DFT results

crystal & space group & system & method & result \\
\hline
Ga7PAs6 & R3m & (0001) biaxial strain, ε = -3.6% & PBE+D3(BJ) & electron band mass 0.05 m_0 \\
ScTaGa2As2 & F222 & - & DFT (LDA) & ΔHf -0.46 eV per atom \\
ordered Ta0.25Nb0.75As0.5P0.5 & Pmm2 & - & DFT-PBEsol & N(E) within ~0.2 eV of EF 0.168 states/eV per atom \\
AlBN2 & P-6m2 & 3 GPa & PET-MAD-S 1.6+D3(BJ) (machine-learned potential) & mean atomic volume 11.6 Å^3/atom \\
Hf2ZrV & Imm2 & +1% biaxial strain in the (001) plane, other dimensions held & DFT-PBE & N(E) within ~0.2 eV of EF 1.409 states/eV per atom; mean Fermi speed 2.178 10⁵ m/s; spin polarization near the Fermi level -35.69 %; maximum local spin moment 1.564 Bohr magnetons; ΔE vs. the undeformed cell 2.479 meV/atom; average in-plane stress (σxx + σyy)/2 (tensile > 0) 1.893 GPa \\
AlPO4 & I-4 & +2.4% uniaxial strain along [110] & AM05 & frequency of the lowest Γ-point optical mode (negative values denote imaginary frequencies) 130.2 1/cm \\
Li3AgMn2F12 & P-3 & - & PBE+U & mean atomic volume 12.1 Å^3/atom \\
Ni6Ge2P & P-62m & 4 GPa & DFT-PBEsol & N(E) within ~0.2 eV of EF 0.220 states/eV per atom \\